H_i in the interfacial region of SiO2 on Si(111), 0.8 Å into the Si from interface 1, bonded to 2 Si at charge +1, bonded to 1 Si at charge -1 by HSE06 (remark: one site in one model; a metastable level; its depth differs with its charge; this method missed its lab check; includes rebonding) → E − E_v of Si for the vertical -1 → 0 transition 0.40 eV, relaxation energy after the vertical transition from charge -1 to 0 0.39 eV, ΔQ (0/-1) 6.7 amu^½ Å